Simulation summary

| compound | system | method | remark | result |
|---|---|---|---|---|
| W solute at the hcp Ru Σ7 (0001) twist grain boundary | one impurity atom per 1.33 nm² | DFT (r2SCAN) | not checked against measurements | surface segregation energy from a substitutional site in bulk Ru, solute at its most stable site on either fracture surface (negative if bound) -0.41 eV |
| alpha-quartz silica | substitutional tellurium on the oxygen site (Te_O), total spin moment of 1 μB in the +1 charge state and 0 μB in the 0 charge state | HISS | such values missed their lab check | spectral width of the emission at T = 0 K (e⁻ capture, initial q = +1) 0.60 eV; emission FWHM at 0 K for hole capture in charge state 0 0.59 eV |